Simulation summary

YGe2NbO6 (Amm2) by SevenNet-l3i5+D3(BJ) (machine-learned potential) -> softest optical mode frequency at q = 0 (negative if unstable) 57.53 1/cm